Computed values

* trigonal Nb<sub>2</sub>C (No. 164), +2.4% biaxial strain in the (10-10) plane, other dimensions held: MS-B86bl density of states within about 0.2 eV of the Fermi level 0.389 states/eV per atom, mean Fermi velocity 3.014 10⁵ m/s, energy relative to the unstrained cell 25.10 meV/atom, mean in-plane stress, positive in tension 11.50 GPa
* tetragonal PtMg (No. 123): PBEsol density of states within about 0.2 eV of the Fermi level 0.229 states/eV per atom
* monoclinic NbTaCTe<sub>2</sub> (No. 12): HSE06+D3(BJ) density of states within about 0.2 eV of the Fermi level 0.150 states/eV per atom
* hexagonal AlCu<sub>3</sub> (No. 194): HSE06 density of states within about 0.2 eV of the Fermi level 0.270 states/eV per atom